DFT results

Task: estimate the HISS result for interstitial-type H defect near the boundary of non-crystalline Al2O3 on non-crystalline InGa3Zn2O8 (z = 2.4 Å into a-Al2O3 (z = 0 at interface 2), nearest bonded atoms 1 O at q = +1 and 2 Al at q = -1) (remark: one site in one model; a metastable level in HSE06; the same calculation in HSE06 missed its lab check).
Answer: thermodynamic transition level ε(0/-1) relative to the valence band maximum of amorphous InGa3Zn2O8 2.87 eV

Q: What does DFT (r2SCAN) give for oxygen vacancy (V_O) close to the interface between amorphous HfO2 and amorphous InGa3Zn2O8 (z = 6.3 Å into a-InGa3Zn2O8 (z = 0 at interface 1), bonding neighbors: 2 Ga, 1 In) (remark: one site in one model; the glass itself may hold the carrier; a nearby site is lower; a lower state of another sort isn't counted; a lower structure may be missing; the same calculation in HSE06 missed its lab check)?
A: The thermodynamic transition level ε(+2/0) relative to the valence band maximum of amorphous InGa3Zn2O8 is 1.19 eV.